Computed values

r2SCAN+rVV10 run on clean C54-TiSi2(001) surface, H2O adsorbed on a full inhibitor layer of ethanol (bound by EtOH → C2H5O* + H*; 5.1 per nm²), 1.57 nm² cell (remark: the reference surface relaxed to a lower form; the slab has a lower form) finished: d_min(H_molecule–O_surface) = 1.90 Å, net Bader charge of the adsorbed molecule = -0.03 e
r2SCAN+rVV10 run on (0001)-oriented 4H-SiC whose topmost Si atoms each carry one OH, methoxo(methyl)bis(methylcyclopentadienyl)hafnium adsorbed, 0.98 nm² cell (remark: on the hexagonally stacked one of this polytype's two terraces) finished: d_min(H_molecule–O_surface) = 2.31 Å, net Bader charge of the adsorbed molecule = 0.02 e
r2SCAN+rVV10 run on TiN(111), with a full layer of O in the places of the next N, and H on one O in three, carrying the product of O-H* + CoCp2 → O-Co(C5H5)* + CpH, H2 adsorbed, 0.93 nm² cell (remark: the precursor's own reaction is doubtful) finished: d_min(H_molecule–O_surface) = 2.54 Å, net Bader charge of the adsorbed molecule = 0.00 e
r2SCAN+rVV10 run on amorphous MoO3 with 4.1 OH per nm² (a model of molybdenum's native oxide), bis(ethylcyclopentadienyl)ruthenium adsorbed on a full inhibitor layer of aniline (bound by aniline + OH* → C6H6N* + H2O; 2.7 per nm²), 1.46 nm² cell (remark: one patch of a glass that a learned potential made) finished: d_min(H_molecule–O_surface) = 2.43 Å, height of the precursor Ru atom above the topmost heavy atom of the undisturbed layer = -1.2 Å, net Bader charge of the adsorbed molecule = 0.08 e
r2SCAN+rVV10 run on amorphous SiO2 with 4.1 OH·nm⁻² following the surface reaction O-H* + Ru(cymene)(chd) → O-Ru(cymene)(chd·H)*, H2 adsorbed, 1.45 nm² cell (remark: one patch of a glass that a learned potential made; the precursor's own reaction is doubtful; the slab has a lower form) finished: d_min(H_molecule–O_surface) = 2.79 Å, net Bader charge of the adsorbed molecule = 0.00 e
r2SCAN+rVV10 run on amorphous Al2O3 with 7.2 OH/nm², H2 adsorbed on a full inhibitor layer of butanoic acid (bound by nPrCOOH + OH* → C4H7O2* + H2O; 4.5 per nm²), 1.11 nm² cell (remark: one patch of a glass that a learned potential made; the reference surface relaxed to a lower form; the slab has a lower form) finished: d_min(H_molecule–O_surface) = 2.48 Å, net Bader charge of the adsorbed molecule = 0.00 e